Computed values

- Al2 Fe1 Lu1 (Cmcm): r²SCAN shear modulus 55 GPa, Young modulus 137 GPa
- Ga1 N1 O1 Zn1 (Pmc21): r²SCAN shear modulus 66 GPa, Young modulus 175 GPa